DFT results

According to r²SCAN+U, MnTeO3 (Cc) has a largest atomic moment of 4.18 μB, a magnetisation of 0.00 T and a lead of parallel spins over the best other order of -12 meV per magnetic atom.
At the r2SCAN level, PrCo9Si2 (I41/amd) (remark: 4f moments left out) shows a largest atomic moment of 1.61 μB, a magnetisation of 0.99 T, a size of the spin polarisation at Fermi level of 27 % and a lead of parallel spins over the best other order of 38 meV per magnetic atom.
According to r²SCAN+U+rVV10, monoclinic manganese vanadium fluoride (MnVF₈) (C2/m) has a density of 3.64 g/cm³ and an energy above competing phases of 125 meV/atom.
At the r²SCAN0 level, trigonal sodium calcium lutetium fluoride (NaCaLuF₆) (P3) shows a formation energy of -4.15 eV per atom.